First-principles data

compound  space group  system  functional  remark  result
AlN(10-10), with one F on each top Al and one H on each top N, after adsorbing 4.3 HF per nm²  -  simulation cell with a 0.93 nm² cross-section parallel to the surface  r2SCAN+rVV10  a rebuilt layer, which a real surface needn't reach; from a provisional projection  average ICOHP of the intact N–Al back bonds before surface modification (lifted surface N bonded to 2 added H) -5.49 eV; mean ICOHP of unbroken N–Al backbonds after surface modification (lifted surface N bound to 2 added H) -4.21 eV
gallium zinc oxide (amorphous, 1 Ga per 5 Zn)  -  Zn atom (bonded to 4 O; 3.85 Å from the defect) at an O vacancy holding one H (charge -1; as H on metal; the missing O was bonded to 4 Zn; nearest metals Zn at 1.4 Å, Zn at 1.6 Å, Zn at 1.8 Å, Zn at 2.2 Å and Zn at 3.6 Å)  r²SCAN  not checked against measurements; a learned potential made the glass; metals trap two of the electrons, and in HSE06 such forms are almost never as stable as charge +1; without the cell's charged background, about 0.2 eV higher per unit of positive charge; with the core hole its sign may differ  Zn 1s binding energy shift in the initial-state approximation, relative to the Zn mean in the pristine film 0.39 eV; Zn 1s binding energy shift in the initial-state approximation, relative to the same atom without the defect 0.10 eV
hcp Ru(0001) on both sides of 7 B atoms per nm²  -  sequence from the lowest layer up, close-packed atomic rows parallel to each other  PBEsol + Landauer transport  the same calculation in r2SCAN missed its lab check on sharp joins of pure metals; an idealized interface  ASR (area-specific resistance) 0.498 fΩ m²; electron reflection coefficient R (mean) 45.7 %; Landauer conductance per unit area 0.9174 ×10¹⁵ S/m²
carbon  #227  (111) intrinsic stacking fault, at a hole carrier density nh of 10×10^20 cm^-3  LDA on r2SCAN geometries  not checked against measurements  fault energy per unit area 261 mJ/m²
zinc-blende aluminum phosphide  -  As_P, defect conc. 1E20/cm³, charge 0  r2SCAN + T-matrix and Boltzmann transport  this method missed its lab check  lattice thermal conductivity at 300 K with defect scattering from the mass difference only 65.6 W/(m·K); lattice thermal conductivity κL at 300 K including only the force-constant perturbation of the defect 103 W/(m·K)
low-density non-crystalline InGaZnO4 (mass density 5.24 g/cm³)  -  O atom (bonded to 1 In, 2 Ga and 1 Zn; to 1 In, 1 Ga and 1 Zn without the defect; 3.38 Å from the defect) at an O vacancy (charge 0; the missing O was bonded to 1 In, 2 Ga and 1 Zn; nearest metals Zn at 1.7 Å, Ga at 1.8 Å, Ga at 1.9 Å, In at 2.5 Å and Zn at 3.7 Å)  r²SCAN  such values missed their lab check; a learned potential made the glass  nuclear quadrupole coupling constant C_Q of ¹⁷O -1.70 MHz; electric field gradient asymmetry parameter 0.36
Si(111), with one H on each top Si atom  -  etch step H(g) → H (on the site's own Si), with the surface's Si-Si (the named bond) parted, which frees SiH2(OH)2 (the first reaction of H• near the Si-Si back bond of (*Si)SiH(OH)2), 1.15 nm² cell  HSE06-D3(BJ)//r2SCAN+rVV10 with a ωB97M-V cluster correction  r2SCAN+rVV10 missed its lab check on barriers; another bond may react more easily; semilocal DFT tends to lower or remove radicals' barriers  activation energy Ea, referenced to the adsorbed state 0.18 eV; transition-state energy relative to the separated reactants 0.32 eV; largest cumulative energy rise between any state and a later one on the reaction pathway 0.32 eV
amorphous SiO2 surface bearing 4.1 OH groups per nm²  -  reaction O-H* + Ru(EtCp)(dmpd) → O-Ru(EtCp)* + Hdmpd (Ru(EtCp)(dmpd) = (2,4-dimethylpentadienyl)(ethylcyclopentadienyl)ruthenium), cell footprint 1.45 nm²  ωB97M-V//r2SCAN+rVV10  r2SCAN+rVV10 missed its lab check on barriers; an approximate top, which may be no true saddle; one patch of a glass that a learned potential made; the slab has a lower form  activation energy Ea referenced to the adsorbed state 0.87 eV; transition-state energy relative to the separated reactants -0.45 eV